Relaxed structures from a DFT study of an O vacancy near the interface of orthorhombic HfO2(100) on amorphous SiO2

They can include metastable forms and reference structures, such as a clean host or a free molecule. Learned potentials proposed many of the starting structures, and made any amorphous part.

A periodic cell (Hf50O173Si37, charge -2), relaxed in HSE06:
260
Lattice="11.2608 0 0 0.0512 11.2991 0 0 0 25.829" pbc="T T T"
O 9.673 7.945 -0.002
O 11.19 10.193 0.041
O 2.886 5.989 0.119
O 6.739 1.053 0.19
O 4.955 7.628 0.187
O 7.264 8.826 0.223
O 9.298 1.905 0.288
O 0.378 6.755 0.288
O 4.867 4.118 0.436
O 2.475 10.907 0.362
Hf 2.413 1.827 0.944
Hf 9.106 4.104 0.976
Hf 1.117 4.965 1.006
Hf 3.568 9.284 1.087
Hf 11.282 8.545 1.191
Hf 4.634 5.867 1.272
Hf 6.842 10.643 1.283
Hf 10.447 0.597 1.444
Hf 5.891 2.779 1.388
Hf 8.214 7.358 1.385
O 8.794 10.703 1.737
O 4.235 1.576 1.768
O 10.903 3.683 1.855
O 6.579 6.162 1.852
O 1.885 8.407 1.882
O 0.982 1.066 2.442
O 7.705 3.292 2.429
O 2.046 3.364 2.441
O 5.319 10.023 2.381
O 9.908 7.881 2.538
O 3.222 5.537 2.63
O 8.888 5.577 2.554
O 4.183 7.841 2.609
O 6.467 0.984 2.748
O 11.026 10.171 2.67
O 0.754 6.115 2.91
O 7.502 8.669 2.915
O 5.326 3.981 3.032
O 3.04 10.649 2.995
O 9.808 1.607 3.097
Hf 4.599 0.478 3.6
Hf 0.304 2.809 3.626
Hf 7.079 5.067 3.645
Hf 2.465 7.286 3.62
Hf 9.287 9.632 3.713
Hf 5.67 8.538 3.944
Hf 7.957 1.783 4.038
Hf 3.466 4.04 4.023
Hf 10.317 6.257 4.021
Hf 1.292 10.814 3.993
O 5.847 6.486 4.439
O 3.557 1.957 4.464
O 10.367 4.213 4.496
O 1.301 8.738 4.493
O 8.129 11.031 4.515
O 0.566 1.263 5.022
O 7.314 3.534 5.031
O 9.589 8.05 5.024
O 5.1 10.301 4.995
O 2.801 5.79 5.098
O 1.728 3.518 5.207
O 8.496 5.767 5.157
O 3.965 8.044 5.194
O 10.73 10.306 5.253
O 6.253 1.26 5.367
O 6.993 8.772 5.591
O 9.21 2.002 5.698
O 4.701 4.225 5.715
O 0.249 6.502 5.693
O 2.531 11.048 5.686
Hf 2.349 1.794 6.3
Hf 9.132 4.035 6.279
Hf 4.619 6.312 6.256
Hf 0.129 8.589 6.292
Hf 6.899 10.798 6.275
Hf 10.38 0.607 6.636
Hf 8.163 7.37 6.552
Hf 3.698 9.646 6.594
Hf 5.875 2.841 6.69
Hf 1.433 5.1 6.669
O 6.472 6.173 7.038
O 10.974 3.967 7.133
O 1.983 8.55 7.123
O 4.155 1.713 7.209
O 8.684 10.789 7.183
O 0.912 1.101 7.596
O 7.663 3.406 7.638
O 9.928 7.906 7.597
O 5.453 10.198 7.626
O 3.229 5.644 7.684
O 4.363 7.927 7.74
O 8.833 5.653 7.773
O 11.029 10.164 7.846
O 2.056 3.383 7.918
O 6.503 1.171 8.053
O 7.551 8.515 8.156
O 9.795 1.773 8.278
O 0.869 6.277 8.296
O 5.302 3.955 8.414
O 3.147 10.764 8.37
Hf 7.02 5.203 8.858
Hf 2.606 7.423 8.852
Hf 9.175 9.657 8.928
Hf 4.76 0.614 9.018
Hf 0.195 2.88 8.957
Hf 10.296 6.369 9.157
Hf 5.755 8.66 9.215
Hf 1.292 10.79 9.191
Hf 8.008 1.913 9.353
Hf 3.513 4.043 9.374
O 5.809 6.597 9.637
O 1.309 8.738 9.668
O 10.42 4.414 9.756
O 8.401 11.26 9.942
O 3.669 2.02 10.047
O 0.697 1.247 10.124
O 7.423 3.715 10.239
O 9.741 8.09 10.187
O 2.809 5.829 10.272
O 8.463 5.975 10.33
O 3.96 8.15 10.322
O 5.317 10.409 10.254
O 10.756 10.334 10.404
O 1.644 3.562 10.52
O 7.388 9 10.563
O 6.374 1.434 10.847
O 9.519 2.263 10.794
O 0.184 6.541 11.021
O 4.809 4.46 11.085
O 2.354 10.933 11.056
Hf 4.497 6.515 11.426
Hf 0.238 8.634 11.442
Hf 2.189 1.704 11.549
Hf 9.121 4.255 11.532
Hf 10.12 0.531 11.658
Hf 8.341 7.515 11.724
Hf 6.949 10.744 11.674
Hf 1.395 5.203 11.866
Hf 6.191 3.189 12.041
O 6.362 6.899 12.096
O 1.926 8.491 12.359
O 8.471 0.15 12.577
O 10.899 4.036 12.573
Hf 3.308 9.867 12.599
O 0.377 1.612 12.679
O 8 3.195 12.71
O 2.51 3.371 12.907
O 8.489 5.798 12.916
O 3.162 6.021 12.912
O 9.914 8.148 12.879
O 7.26 8.997 13.041
O 10.972 10.315 12.968
O 3.199 0.734 13.107
O 4.611 8.282 13.05
O 5.403 10.898 13.11
Si 6.134 7.915 13.415
O 5.277 2.26 13.474
Si 0.061 2.897 13.676
O 0.88 5.939 13.697
Si 4.648 0.859 13.86
Si 10.329 9.264 14.016
Si 7.244 5.396 14.103
Si 2.324 6.161 14.343
Si 2.1 3.429 14.511
O 2.709 9.91 14.483
O 6.576 6.954 14.615
O 10.205 2.32 14.695
O 0.298 8.68 14.875
O 9.149 9.597 15.088
O 2.646 4.806 15.186
O 2.544 7.42 15.316
Si 1.84 8.887 15.335
O 8.26 5.199 15.44
O 4.647 0.778 15.503
O 2.606 2.269 15.511
O 0.131 0.235 15.961
Si 10.586 1.627 16.101
Si 3.909 1.932 16.378
O 4.785 3.299 16.534
O 9.373 7.407 16.465
Si 9.13 5.824 16.617
Si 9.066 8.977 16.595
O 9.164 1.314 16.79
O 10.523 5.01 16.85
O 1.64 9.485 16.85
O 0.195 2.638 17.043
Si 0.405 10.472 17.179
O 7.265 3.092 17.27
O 7.617 9.205 17.36
O 10.26 9.684 17.447
Si 5.832 3.685 17.687
O 3.525 1.476 17.902
Si 8.408 2.178 17.912
Si 10.812 3.835 17.929
O 5.94 5.257 18.079
O 8.497 5.607 18.09
O 0.698 0.065 18.496
O 9.508 3.137 18.626
Si 6.924 8.938 18.822
O 7.725 1.114 18.899
O 5.373 2.907 19.028
Si 7.191 5.852 18.95
O 0.497 4.366 19.125
O 5.311 9.076 19.122
Si 4.142 1.922 19.335
O 7.173 7.419 19.254
O 1.107 6.913 19.594
O 7.637 9.943 19.865
Si 8.254 0.093 20.019
Si 0.179 10.973 19.951
O 9.884 11.274 19.984
O 4.7 0.639 20.125
O 0.442 9.401 20.065
Si 1.01 5.419 20.219
O 3.161 2.661 20.408
O 7.306 5.073 20.355
O 2.963 8.672 20.354
Si 1.415 8.221 20.502
Si 4.565 8.787 20.552
O 2.49 5.088 20.754
O 0.792 0.494 21.156
O 4.925 4.417 21.222
O 5.122 7.463 21.302
O 7.888 0.74 21.424
Si 3.413 3.945 21.389
Si 6.454 4.618 21.64
O 0.106 5.476 21.574
O 4.912 9.937 21.642
Si 4.586 0.216 21.684
O 0.953 7.901 22.02
O 7.082 3.231 22.158
O 3.133 0.482 22.261
Si 1.574 0.686 22.538
Si 7.118 1.655 22.461
O 5.624 1.056 22.596
O 6.443 5.776 22.776
Si 0.406 6.56 22.759
Si 5.422 7.038 22.839
O 3.188 3.737 22.982
O 1.278 2.145 23.165
O 4.054 6.697 23.6
O 10.329 6.683 23.645
O 1.205 10.874 23.646
O 6.145 8.232 23.687
O 8.016 1.481 23.791
O 1.6 6.21 23.773
Si 2.423 2.857 24.115
Si 2.793 6.942 24.619
O 3.268 1.743 24.892
O 2.644 8.464 25.129
Si 10.167 6.399 25.25
Si 5.879 8.671 25.205
Si 1.16 11.045 25.237
Si 7.904 1.927 25.304
O 1.851 3.563 25.504
O 10.662 4.77 25.534
O 5.217 10.09 25.61
O 7.41 3.417 25.666
O 0.597 1.207 25.758
O 8.619 5.86 25.789

A periodic cell (Hf50O173Si37, charge -2), relaxed in HSE06:
260
Lattice="11.2608 0 0 0.0512 11.2991 0 0 0 25.829" pbc="T T T"
O 9.675 7.972 0.002
O 11.201 10.209 0.037
O 2.886 6.006 0.139
O 6.73 1.082 0.174
O 4.949 7.646 0.205
O 7.26 8.846 0.235
O 9.298 1.927 0.299
O 0.376 6.777 0.294
O 4.873 4.15 0.418
O 2.482 10.929 0.374
Hf 2.417 1.849 0.941
Hf 9.101 4.133 0.977
Hf 1.114 4.98 0.994
Hf 3.575 9.312 1.112
Hf 11.286 8.568 1.197
Hf 4.638 5.882 1.288
Hf 6.841 10.679 1.275
Hf 10.454 0.615 1.441
Hf 5.892 2.811 1.376
Hf 8.216 7.389 1.398
O 8.793 10.721 1.732
O 4.239 1.611 1.768
O 10.896 3.71 1.851
O 6.58 6.194 1.857
O 1.888 8.434 1.89
O 0.985 1.097 2.439
O 7.7 3.328 2.421
O 2.042 3.4 2.42
O 5.336 10.058 2.397
O 9.911 7.913 2.549
O 3.22 5.575 2.642
O 8.882 5.61 2.566
O 4.185 7.881 2.637
O 6.48 1.021 2.718
O 11.029 10.2 2.669
O 0.746 6.141 2.918
O 7.506 8.675 2.949
O 5.319 4.029 3.013
O 3.053 10.679 3.005
O 9.81 1.629 3.096
Hf 4.627 0.519 3.613
Hf 0.301 2.844 3.621
Hf 2.461 7.314 3.63
Hf 7.07 5.112 3.65
Hf 9.285 9.664 3.724
Hf 7.959 1.816 4.019
Hf 3.455 4.076 4.022
Hf 10.306 6.291 4.029
Hf 5.673 8.573 3.975
Hf 1.302 10.841 3.992
O 3.538 1.987 4.449
O 10.346 4.239 4.489
O 5.845 6.521 4.455
O 1.295 8.764 4.496
O 8.11 11.064 4.506
O 0.563 1.295 5.018
O 7.313 3.567 5.018
O 9.575 8.086 5.043
O 5.091 10.336 5.019
O 2.787 5.823 5.106
O 1.717 3.552 5.195
O 8.485 5.812 5.187
O 3.966 8.074 5.228
O 10.733 10.339 5.243
O 6.205 1.304 5.284
O 9.188 2.026 5.711
O 4.696 4.27 5.694
O 0.233 6.529 5.701
O 6.972 8.805 5.651
O 2.516 11.066 5.699
Hf 2.351 1.82 6.29
Hf 9.12 4.075 6.28
Hf 4.598 6.349 6.278
Hf 0.123 8.612 6.288
Hf 6.88 10.872 6.282
Hf 10.383 0.637 6.617
Hf 5.876 2.88 6.645
Hf 8.137 7.415 6.6
Hf 3.686 9.671 6.632
Hf 1.417 5.132 6.672
O 10.963 3.976 7.115
O 6.446 6.219 7.069
O 1.969 8.542 7.128
O 8.705 10.777 7.131
O 4.165 1.733 7.178
O 0.912 1.14 7.598
O 7.655 3.435 7.617
O 9.927 7.927 7.623
O 3.202 5.68 7.686
O 5.454 10.222 7.652
O 8.794 5.684 7.812
O 4.328 7.96 7.805
O 11.053 10.194 7.82
O 6.55 1.168 7.895
O 2.059 3.41 7.89
O 9.816 1.752 8.32
O 0.821 6.262 8.327
O 7.552 8.529 8.284
O 5.279 3.97 8.373
O 3.126 10.789 8.376
Hf 0.237 2.901 8.924
Hf 6.98 5.219 8.882
Hf 2.566 7.428 8.88
Hf 9.243 9.687 8.881
Hf 4.809 0.666 8.982
Hf 10.238 6.355 9.207
Hf 1.286 10.822 9.199
Hf 7.998 1.903 9.288
Hf 5.727 8.691 9.285
Hf 3.516 4.045 9.385
O 10.317 4.336 9.721
O 5.758 6.614 9.677
O 1.259 8.751 9.653
O 8.273 11.188 9.848
O 3.593 2.005 9.98
O 0.64 1.268 10.148
O 7.351 3.681 10.182
O 9.629 8.114 10.229
O 2.772 5.829 10.274
O 5.178 10.444 10.266
O 8.409 5.953 10.416
O 3.907 8.188 10.425
O 10.721 10.344 10.373
O 6.287 1.41 10.535
O 1.616 3.563 10.517
O 7.11 8.965 10.852
O 9.283 2.182 10.974
O 0.127 6.523 11.012
O 4.779 4.413 11.051
O 2.269 10.903 11.098
Hf 4.46 6.474 11.445
Hf 0.196 8.622 11.434
Hf 9.007 4.236 11.54
Hf 2.215 1.697 11.554
Hf 6.828 10.943 11.621
Hf 10.137 0.493 11.682
Hf 8.242 7.534 11.82
Hf 1.327 5.18 11.865
Hf 6.246 3.189 12.023
O 6.338 6.603 12.2
O 1.897 8.381 12.313
Hf 3.365 9.711 12.425
O 8.536 11.218 12.514
O 10.808 3.965 12.592
O 0.397 1.558 12.713
O 3.49 0.826 12.935
O 2.484 3.334 12.916
O 3.086 5.913 12.889
O 9.919 8.083 12.899
O 10.984 10.254 12.946
O 6.116 1.464 13.091
O 8.471 5.656 13.059
O 4.578 8.015 13.082
O 5.342 10.465 13.121
O 7.325 8.565 13.381
Si 6.074 7.604 13.526
Si 4.894 0.634 13.729
Si 0.041 2.853 13.683
O 0.822 5.889 13.713
O 6.365 4.137 13.796
Si 10.338 9.216 14.012
Si 7.359 5.307 14.246
Si 2.281 6.115 14.328
O 2.732 9.891 14.309
Si 2.081 3.389 14.519
O 10.175 2.268 14.7
O 6.376 6.567 14.735
O 0.329 8.662 14.861
O 9.201 9.595 15.113
O 2.599 4.773 15.201
O 2.566 7.406 15.243
Si 1.894 8.89 15.225
O 4.806 0.857 15.351
O 2.66 2.223 15.473
O 8.292 5.069 15.57
O 0.156 0.207 15.947
Si 10.593 1.581 16.105
Si 4.005 1.924 16.285
O 9.364 7.361 16.427
O 4.839 3.312 16.491
Si 9.129 8.948 16.604
Si 9.188 5.787 16.687
O 1.755 9.509 16.745
O 9.187 1.25 16.818
O 10.585 4.99 16.889
O 0.209 2.599 17.037
Si 0.491 10.43 17.14
O 7.303 3.055 17.257
O 7.699 9.189 17.402
O 10.372 9.597 17.434
Si 5.878 3.678 17.661
O 3.649 1.421 17.808
Si 8.428 2.137 17.921
Si 10.848 3.787 17.949
O 6.021 5.245 18.066
O 8.582 5.606 18.169
O 0.787 0.002 18.474
O 9.532 3.099 18.628
O 7.725 1.094 18.916
Si 6.975 8.926 18.852
O 5.403 2.905 18.996
Si 7.239 5.838 18.984
O 5.356 9.058 19.126
O 0.52 4.307 19.157
Si 4.184 1.896 19.271
O 7.214 7.404 19.282
O 1.106 6.874 19.591
O 7.671 9.934 19.905
Si 0.223 10.939 19.92
O 9.929 11.267 19.898
Si 8.302 0.083 20.024
O 4.724 0.623 20.09
O 0.453 9.364 20.062
Si 1.028 5.386 20.232
O 3.183 2.644 20.326
O 2.982 8.633 20.314
O 7.328 5.061 20.386
Si 1.433 8.186 20.49
Si 4.579 8.765 20.541
O 2.519 5.067 20.738
O 0.816 0.456 21.141
O 4.949 4.368 21.207
Si 3.433 3.904 21.348
O 5.135 7.451 21.311
O 7.996 0.751 21.434
O 0.135 5.452 21.594
O 4.894 9.926 21.627
Si 4.604 0.21 21.653
Si 6.463 4.598 21.66
O 0.99 7.875 22.014
O 3.16 0.517 22.236
O 7.109 3.217 22.174
Si 1.595 0.678 22.524
O 5.679 1.02 22.548
Si 7.168 1.638 22.456
O 6.427 5.757 22.794
Si 0.423 6.552 22.77
O 3.194 3.699 22.94
Si 5.421 7.033 22.855
O 1.274 2.134 23.147
O 4.051 6.706 23.613
O 10.34 6.703 23.644
O 1.246 10.872 23.645
O 6.147 8.226 23.702
O 8.04 1.469 23.8
O 1.606 6.21 23.798
Si 2.418 2.855 24.096
Si 2.795 6.958 24.638
O 3.265 1.75 24.885
O 2.644 8.481 25.142
Si 5.876 8.682 25.217
Si 1.175 11.057 25.236
Si 7.911 1.947 25.303
Si 10.166 6.426 25.252
O 1.849 3.58 25.478
O 10.657 4.793 25.527
O 5.216 10.104 25.615
O 0.602 1.22 25.749
O 7.42 3.441 25.65
O 8.62 5.89 25.797
